Simulation summary

Q: What does RPBE//r2SCAN+rVV10 give for the reaction H(g) + Cl* → HCl(g) (abstraction by a radical) at a surface Si atom on Cl-terminated Si0.5Ge0.5(001)-(2×1), pseudomorphically strained to Si (−2.0%) (periodic surface cell, 2.36 nm²) (remark: not checked against measurements; one random arrangement of the alloy)?
A: The adsorption energy before reaction (negative if bound) is 0.06 eV, the reaction energy (from the separated reactants to the separated products) is -0.72 eV, the reaction energy (from the separated reactants to the adsorbed products, before desorption) is -0.72 eV and the desorption energy of the gaseous product is -0.01 eV.

Task: estimate the HSE06-D3(BJ)//r2SCAN+rVV10 result for the etch step (*Si)2(*SiCl)SiCl + Br2(g) → (*Si)2SiBrCl + *SiBrCl (Br2 breaking the Si-Si dimer bond) on Si(100)-(2×1):Cl with one Cl per dimer atom (supercell cross-section 1.18 nm²) (remark: not checked against measurements).
Answer: adsorption energy before reaction (negative if bound) -0.26 eV

Task: estimate the r2SCAN+rVV10 result for the reaction SiH3(g) + H* → SiH4(g) (abstraction by a radical) at a surface Si atom at a step's edge on bilayer-stepped 4H-SiC(000-1):H surface (periodic surface cell, 2.62 nm²) (remark: not checked against measurements).
Answer: adsorption energy before reaction (negative if bound) -0.21 eV, reaction energy (from the separated reactants to the separated products) -0.10 eV, reaction energy (from the separated reactants to the adsorbed products, before desorption) -0.28 eV and desorption energy of the gaseous product 0.19 eV

Q: What does ωB97M-V//r2SCAN+rVV10 give for the reaction O-SiHMe2* + H2O → O-SiMe2(OH)* + H2 (co-reactant's ligand exchange; following O-H* + SiH2Me2 → O-SiHMe2* + H2; the grafted Si is bonded to one O of the surface) on amorphous SiO2 with 4.1×10¹⁴ OH/cm² (periodic surface cell, 1.45 nm²) (remark: not checked against measurements; one patch of a glass that a learned potential made)?
A: The adsorption energy before reaction (negative if bound) is -0.50 eV, the reaction energy (from the separated reactants to the separated products) is -1.26 eV, the reaction energy (from the separated reactants to the separated products, at the best site found) is -1.34 eV, the reaction energy (from the separated reactants to the adsorbed products, before desorption) is -1.31 eV and the desorption energy of the gaseous product is 0.05 eV.

Task: estimate the ωB97M-V//r2SCAN+rVV10 result for the reaction Al(CH3)3(g) → Al(CH3)2* + CH3* (dissociative adsorption; Al(CH3)2 goes to the N atom and CH3 to the Ga atom) at two bonded surface atoms (bare Ga and bare N) on bare GaN(11-20) (periodic surface cell, 1.14 nm²) (remark: not checked against measurements).
Answer: adsorption energy before reaction (negative if bound) -2.77 eV and reaction energy (from the separated reactants to the product, at the best site found) -2.57 eV

Task: estimate the RPBE//r2SCAN+rVV10 result for the reaction O-H* + Hf(NEtMe)4 → O-Hf(NEtMe)3* + HNEtMe (first ligand exchange) on Ge(100) (2×1) dimer surface, one OH and one H per dimer, OH on the same-side atom of successive dimers (periodic surface cell, 1.28 nm²) (remark: not checked against measurements; crowded by its periodic images).
Answer: adsorption energy before reaction (negative if bound) 0.76 eV

Q: What does ωB97M-V//r2SCAN+rVV10 give for the reaction O-H* + Si(nPr)(OMe)3 → O-Si(nPr)(OMe)2* + MeOH (first ligand exchange) on hydroxylated m-HfO2(-111) with 2.3 terminal and 2.3 bridging OH groups per nm² (periodic surface cell, 1.31 nm²) (remark: not checked against measurements)?
A: The adsorption energy before reaction (negative if bound) is -2.34 eV, the reaction energy (from the separated reactants to the separated products) is -1.79 eV, the reaction energy (from the separated reactants to the separated products, at the best site found) is -2.08 eV, the reaction energy (from the separated reactants to the adsorbed products, before desorption) is -3.01 eV and the desorption energy of the gaseous product is 1.22 eV.

Q: What does ωB97M-V//r2SCAN+rVV10 give for the reaction AsH2C(CH3)3(g) → AsHC(CH3)3* + H* (dissociative adsorption; AsHC(CH3)3 goes to the Al atom and H to the As atom) at two bonded surface atoms (bare Al and bare As) on bare AlAs(110) (periodic surface cell, 1.36 nm²) (remark: not checked against measurements)?
A: The adsorption energy before reaction (negative if bound) is -1.21 eV and the reaction energy (from the separated reactants to the product) is -0.86 eV.

Task: estimate the rev-vdW-DF2//r2SCAN+rVV10 result for the reaction AlMe2(OiPr) → AlMe(OiPr)* + Me* (dissociative adsorption) on bare β-Si3N4(0001) surface (periodic surface cell, 1.50 nm²) (remark: not checked against measurements).
Answer: adsorption energy before reaction (negative if bound) -4.87 eV, reaction energy (from the separated reactants to the product) -6.13 eV and reaction energy (from the separated reactants to the product, at the best site found) -6.24 eV

Task: estimate the HSE06-D3(BJ)//r2SCAN+rVV10 result for the ligand transfer O* + SF4 → O-SF3* + F*, which hands F to a top Mo atom (originally bonded to 6 O) on clean (010)-oriented α-MoO3 slab (1.29 nm^2 surface supercell) (remark: not checked against measurements; the slab may be too thin).
Answer: adsorption energy before reaction (negative if bound) -0.26 eV, reaction energy (from the separated reactants to the product) 0.57 eV and reaction energy (from the separated reactants to the product, at the best site found) 0.27 eV

Task: estimate the ωB97M-V//r2SCAN+rVV10 result for the reaction O-H* + ZrCl4 → O-ZrCl3* + HCl (first ligand exchange) on hydroxylated wurtzite ZnO(10-10), with 3.0 terminal OH, 3.0 bridging OH and 3.0 H2O per nm² (periodic surface cell, 1.34 nm²) (remark: not checked against measurements; other bonds change too).
Answer: adsorption energy before reaction (negative if bound) -2.49 eV, reaction energy (from the separated reactants to the separated products) -1.17 eV, reaction energy (from the separated reactants to the adsorbed products, before desorption) -1.20 eV and desorption energy of the gaseous product 0.03 eV